Within PET-OMAD-S (machine-learned potential), CdHgZn<sub>3</sub>Te<sub>5</sub> (space group Cm) (Cm chemical order, 67% hetero-pairs) is found to have a configurational energy relative to the ordered Cm structure containing 33% unlike pairs of -0.089 meV atom⁻¹.